Within transition-state theory on RPBE with r2SCAN+rVV10's prefactor, the Mo monomer on Cu(111) with a quarter of the first-layer atoms replaced by In (remark: not checked against measurements; functionals disagree on its spin; the added element's arrangement is assumed; the prefactor is assumed, and may be tenfold off) is found to have an adatom-surface atom exchange rate per path at 25 °C of 1.2 s⁻¹, an adatom-surface atom exchange rate per path at 100 °C of 350 s⁻¹, an adatom-surface atom exchange rate per path at 250 °C of 220000 s⁻¹ and an adatom-surface atom exchange rate per path at 400 °C of 7.6e+06 s⁻¹.